Calculated properties

HSE run on AlScTe3 (Pmm2), 2 + 2 superlattice finished: avg. distance from Sc to its 4 NNs = 2.796 Å